pentatitanium trisilicide [P6_3/mcm], bound N–vacancy pair, with the vacancy on the Ti site,, the lowest of the inequivalent Ti sites, N next to 5 Ti
functional: r2SCAN+rVV10 on rescaled r2SCAN geometries
remark: not checked against measurements; includes the vacancy's move to another kind of site; a site further from the vacancy may bind it more
E_b of interstitial N to the vacancy (no ZPE, E_b > 0 for attraction): -1.16 eV
N–vacancy binding energy (relative to interstitial N, positive for attraction, with r2SCAN ZPE correction): -1.16 eV

ruthenium oxide [P4_2/mnm], bound N–vacancy pair, with the vacancy on the O site,, N next to 3 Ru
functional: r2SCAN
remark: not checked against measurements; run without spin, though r2SCAN would give the crystal moments
E_b of interstitial N to the vacancy (no ZPE, E_b > 0 for attraction): 5.44 eV
interstitial N–vacancy binding energy including zero-point energy (positive = attractive): 5.45 eV

tantalum disilicide [P6_222], bound N–vacancy pair, with the vacancy on the Si site,, N next to 1 Si and 2 Ta
functional: r2SCAN+rVV10 on rescaled r2SCAN geometries
remark: not checked against measurements
E_b of interstitial N to the vacancy (no ZPE, E_b > 0 for attraction): 1.23 eV
N–vacancy binding energy (relative to interstitial N, positive for attraction, with r2SCAN ZPE correction): 1.25 eV

Ti2AlC [P63/mmc], N trapped at a vacancy of Al, N next to 2 Al and 2 Ti
functional: PBEsol on rescaled r2SCAN geometries
remark: not checked against measurements
E_b of interstitial N to the vacancy (no ZPE, E_b > 0 for attraction): 0.11 eV
N–vacancy binding energy (relative to interstitial N, positive for attraction, with r2SCAN ZPE correction): 0.13 eV

niobium trialuminide [I4/mmm], bound N–vacancy pair, with the vacancy on the Nb site,, N next to 5 Al
functional: r2SCAN+rVV10 on rescaled r2SCAN geometries
remark: not checked against measurements
E_b of interstitial N to the vacancy (no ZPE, E_b > 0 for attraction): 1.35 eV
N–vacancy binding energy (relative to interstitial N, positive for attraction, with r2SCAN ZPE correction): 1.36 eV